First-principles data

Q: What does HSE06 on r2SCAN geometries give for an In atom (bonded to 5 O; 3.96 Å from the defect) at an O vacancy with one H 3.7 Å away (charge -1; as H on metal; the missing O was bonded to 1 In and 2 Ga; the metals nearest to the vacant site are In at 1.5 Å, In at 2.0 Å, In at 2.4 Å, In at 3.3 Å and Ga at 3.3 Å) in a-In-Ga-O (cation ratio In:Ga = 1:1) (remark: such values missed their lab check, which had only other elements; a learned potential made the glass; it may ionize in a larger cell; metals trap two of the electrons, and in HSE06 such forms are almost never as stable as charge +1; the sign means little, as η is near 1)?
A: The nuclear quadrupole interaction constant C_Q(¹¹⁵In) is 336 MHz.

Task: estimate the HSE06-D3(BJ)//r2SCAN+rVV10 result for the reaction SnH2* → SnH* + H* (decomposition of an adsorbed fragment; the group's H moves to a surface Ge atom that is two bonds from its site) bridging the two atoms of one dimer (Ge and Ge) on otherwise clean Ge(001)-2×1 (2.56 nm² cell) (remark: r2SCAN+rVV10 missed its lab check on barriers).
Answer: activation energy E_a 0.54 eV and reverse activation energy 1.56 eV

Task: estimate the rev-vdW-DF2 result for Sn on Mo's site beside an adatom of H in free-standing monolayer 2H-MoS2 (remark: not checked against measurements).
Answer: formation energy when neutral (from α-Sn, H2 gas and bcc Mo) 5.36 eV

Q: What does LAK on r2SCAN geometries give for an O atom (bonded to 3 Ga; 2.57 Å from the defect) at an O vacancy (charge +2; the missing O was bonded to 1 In, 2 Ga and 1 Zn; nearest metals Ga at 2.1 Å, Ga at 2.3 Å, In at 2.7 Å, Ga at 3.0 Å and Zn at 3.0 Å) in In-Ga-Zn oxide (amorphous, 2:1:1 metal atomic ratio) (remark: such values missed their lab check; a learned potential made the glass; includes a lasting rearrangement of the glass)?
A: The oxygen-17 quadrupolar coupling C_Q is 5.33 MHz.

Task: estimate the rev-vdW-DF2//r2SCAN+rVV10 result for the reaction O-AlMeCl* + O3 → O-AlCl(OOOMe)* (oxidant's insertion; following O-H* + AlMe2Cl → O-AlMeCl* + CH4; the grafted Al is bonded to one O and two OH of the surface) on (0001)-oriented α-Al2O3 with a hydroxylated surface, 15.3 bridge-bonded OH per nm² (1.37 nm² cell) (remark: not checked against measurements; a barrierless path may exist; a higher saddle may lie on the way; one determinant describes ozone poorly; the saddle covers only a later part of the step).
Answer: transition-state energy relative to the separated reactants -1.25 eV

Q: What does rev-vdW-DF2 give for the band of the antisymmetric N-C stretch of CH3 bonded to N (mixed with the rock of CH3 bonded to N; the 2nd highest in wavenumber of 3 such; one mode per cell) at the reacting site after the step Hf-O-H* + SiH(NMe2)3 → Hf-O-SiH(NMe2)2* + HNMe2 (earlier: HfCl4 binds at O-H and loses Cl as HCl, then H2O replaces the grafted group's Cl with OH, releasing HCl (three times)) on hydroxylated α-cristobalite SiO2(101) (single silanols, 4.9 OH/nm²) (1.6 nm² cell) (remark: such values missed their lab check in r2SCAN+rVV10; the product may have lower forms)?
A: The harmonic frequency ω is 1112 cm⁻¹.

Task: estimate the HSE06 ΔSCF on r2SCAN+rVV10 geometries result for an F atom (bonded to Si and Ge of the surface) of reacted XeF2 (split into Xe (with no bond to the surface), F (on Ge and Si) and F (on Si)) on Si0.5Ge0.5(100)-(2×1) with the dangling bond of every dimer atom saturated by one Cl (coverage 0.82 per nm²) (remark: not checked against measurements; one random arrangement of the alloy; other products may be lower).
Answer: F 1s binding energy shift relative to F bonded to Xe in gas-phase XeF2 0.63 eV

Task: estimate the LDA result for perovskite CaTiO3 with 4 Ca replaced by Bi and 4 Ti by Sc in a supercell of 8 formula units (one quasi-random cell, stress-free) (remark: not checked against measurements; the perovskite cell's tilts and polarity may come from its cation order).
Answer: energy with respect to 0.5 CaTiO3 + 0.5 BiScO3 in their perovskite phases 113.8 meV per formula unit

Q: What does rev-vdW-DF2 on r2SCAN+rVV10 geometries give for the reaction Si-O + HBr → Si-Br + H-O of one molecule with one Si-O bond in SiOCN glass (H atomic fraction 11%, model stoichiometry Si40O40N18C10H14) (at one 1.63 Å bond picked for a low transition state, with the attacked Si bonded to 4 O, and the leaving O to 2 Si at an angle of 144° to the bond) (remark: not checked against measurements; the glass is a bond-switching model)?
A: The reactant complex energy with respect to the isolated molecule and the empty glass is -0.60 eV.

Task: estimate the r2SCAN+rVV10 result for zb-BeO:Mg with Mg on 33.3% of cation sites (stress-free, one quasi-random Be32Mg16O48 cell) (remark: not checked against measurements).
Answer: lattice constant a 4.047 Å

Q: What does ωB97M-V/SMD//B3LYP-D4 give for TS2 (Si–N hydrolysis assisted by H3PO4, SiCN model cluster Si(NH2)3-NHSi(CH3)3, aqueous phase) (3 further explicit waters, etchant at 1 mol/L, associative path; at this point: 2 H transfers)?
A: The WBI(Si–N_leaving) is 0.64.

Q: What does r2SCAN+rVV10//rev-vdW-DF2 give for the decomposition of surface-bound CH3CH2CH3 to surface-bound CH3CH2CH2 and hydrogen adatom on Ir(100) (remark: not checked against measurements)?
A: The ΔE_rxn (species adsorbed separately) is -0.52 eV.

Task: estimate the r2SCAN+rVV10 result for a bilayer of GaSe-type In2SSe (S-In-In-Se from the bottom) on GaSe-type In2SSe (Se-In-In-S from the bottom) midway between AbbA BaaB and AbbA CbbC stacking (sites lettered from the bottom, anions in capitals) (remark: not checked against measurements).
Answer: energy vs. the AbbA BaaB stacking 24.47 meV per unit cell and vdW gap d_vdW (atomic plane to atomic plane) 3.133 Å

Q: What does HSE06-D3(BJ)//r2SCAN+rVV10 give for the etch step (*Si)3SiBr + Br(g) → (*Si)2SiBr2 + *Si• (Br• breaking the Si-Si back bond) on mono-Br-terminated Si(111), one Br per top-layer Si (1.15 nm² cell) (remark: not checked against measurements; the product isn't quite the equation's; without the halogen atom's spin-orbit coupling)?
A: The reaction energy relative to the separated reactants, at the most favorable site found is 1.34 eV.

Q: What does r2SCAN+rVV10 give for one Ne atom in non-crystalline Zr2Al2O7 (at one cell's bottleneck, in a ring of 4 Al, 2 Zr and 6 O atoms, centred 1.69 Å from the nearest atom of the undisturbed glass, closest contact Ne to O 2.23 Å) (remark: not checked against measurements; a learned potential made the glass; bonds of the glass change)?
A: The energy barrier for permeation from the gas phase to the highest saddle point on the most favourable path through the glass is 2.51 eV, the E_a for diffusion (highest transition state on the easiest route through the glass vs. the most stable site) is 1.65 eV and the ZPE-corrected minus uncorrected permeation barrier is 0.04 eV.

Q: What does BEEF-vdW on rescaled rev-vdW-DF2 geometries give for substitutional Mg at a lattice site 0.8 Å below the stepped Ru(10-15) surface (remark: the same calculation in rev-vdW-DF2 missed its lab check on pure metals)?
A: The energy to replace one ruthenium atom with magnesium using the elemental solids as reservoirs is -0.80 eV and the energy change on moving the impurity to this site from an equivalent site 3.9 Å below the surface is -1.21 eV.

Task: estimate the harmonic transition-state theory on r2SCAN+rVV10//rev-vdW-DF2 result for bond scission in SiH2N(CH3)2* yielding SiHN(CH3)2* + H* on Si-terminated HfSi(210) (axes chosen so that b < c < a) (remark: the same calculation in rev-vdW-DF2 missed its lab check on barriers).
Answer: log10(k_f/s⁻¹) at 200 °C 10.3, log10(k_f/s⁻¹) at 300 °C 10.8, log10(k_f/s⁻¹) at 400 °C 11.2 and log₁₀(k_−1/s⁻¹), reverse step, per site with θ = 1 for each reacting adsorbate, T = 300 °C 11.2

Q: What does LAK on r2SCAN geometries give for a Zn atom (bonded to 4 O; 3.35 Å from the defect) at interstitial H (charge -1; as H on metal; nearest metals Zn at 1.7 Å, Ga at 1.8 Å, Zn at 2.2 Å, Zn at 3.0 Å and Zn at 3.1 Å) in a-Ga-Zn-O (cation ratio Ga:Zn = 1:5) (remark: such values missed their lab check; a learned potential made the glass; usually not the lowest form at this charge)?
A: The C_Q (e²qQ/h) of ⁶⁷Zn is 12.5 MHz.

Q: What does r2SCAN+rVV10//rev-vdW-DF2 give for Ti(CH3)Cl3 adsorbed on the CH3CH(CH2)CH3-precovered Al-terminated Al3Ti(110) surface (3.6 CH3CH(CH2)CH3/nm²) (1.4 nm² cell) (remark: the same calculation in rev-vdW-DF2 missed its lab check on clean surfaces; it binds differently on the clean surface)?
A: The change in E_ads with respect to the pristine surface (positive = less strongly bound) is 1.78 eV.

Q: What does transition-state theory on ωB97M-V//r2SCAN+rVV10 give for the reaction SiH3* → SiH2* + H* (decomposition of an adsorbed fragment; the group's H moves to a surface As atom that is three or more bonds from its site, and its Si atom bonds to a surface Ga atom that is two bonds from its site) at a threefold atom at the trench's edge and the dimer atom that it bears (Ga-SiH3 and As-H) on otherwise clean GaAs(001)-β2(2×4) surface (2.55 nm² cell) (remark: r2SCAN+rVV10 missed its lab check on barriers)?
A: The decadic logarithm of the kinetic constant for passing over the barrier, k in s⁻¹, at 400 °C is -4.0, the decadic logarithm of the kinetic constant for passing over the barrier, k in s⁻¹, at 550 °C is -1.0 and the decadic logarithm of the kinetic constant for passing over the barrier, k in s⁻¹, at 700 °C is 1.0.

Q: What does RPBE//rev-vdW-DF2 give for SiHCl2 adsorbed on the Si-terminated Mo3Si(110) surface precovered with 8.9 Si atoms/nm² (1.35 nm² cell) (remark: the same calculation in rev-vdW-DF2 missed its lab check on clean surfaces)?
A: The E_f [HCl(g)/SiH4(g)/H2(g) reference] is -1.75 eV and the change in E_ads with respect to the pristine surface (positive = less strongly bound) is 0.27 eV.

Task: estimate the PBEsol on r2SCAN geometries result for Cl on O's site (2.2 Å into the monoclinic HfO2(001) from the electrode's outer plane; nearest its centre are Cl at 0.0 Å, Ta at 2.5 Å and Hf at 2.5 Å) in a stack of TaN(001)/m-HfO2(001)/TaN(001) stack (remark: atoms' shifts narrowly missed their lab check; one small model of the interface; the stack has a lower, rebuilt form).
Answer: defect-induced O 1s BE shift in the initial-state approximation (one atom, 2.9 Å from the defect center) 0.03 eV, defect-induced N 1s BE shift in the initial-state approximation (one atom, 2.9 Å from the defect center) 0.16 eV, initial-state O 1s core-level shift (CLS) in binding energy due to the defect for a single atom at 3.1 Å from its centre (lower in value of 2 inequivalent sites there) 0.14 eV, initial-state contribution to the defect-induced O 1s binding-energy shift ΔE_B of an individual atom 3.1 Å from the defect center (algebraically higher of 2 distinct shifts at that distance) 0.44 eV, defect-induced Hf 4f BE shift in the initial-state approximation (one atom, 3.2 Å from the defect center) -0.08 eV and defect-induced N 1s BE shift in the initial-state approximation (one atom, 3.4 Å from the defect center) 0.07 eV

Task: estimate the r2SCAN result for an interstitial B atom (B_i) in tantalum disilicide in P6222 (most stable site, B next to 4 Si and 4 Ta, B taken from α-rhombohedral B) (remark: not checked against measurements).
Answer: dissolution energy neglecting zero-point vibrations 1.59 eV

Q: What does r2SCAN give for a pair made of an O-site vacancy and a Zr atom occupying a La lattice site (V_O–Zr_La) in A-type lanthanum(III) oxide (charge +3, on the O site with 4 La at 2.37 to 2.45 Å)?
A: The ⟨q_Bader⟩ over 3 La atoms at 4.7 Å from the defect centre is 2.11 e.